Simulation summary

With r2SCAN+U, we obtain for orthorhombic WICl2 (Cmcm) a net magnetic moment μ of 0.00 μ_B/atom.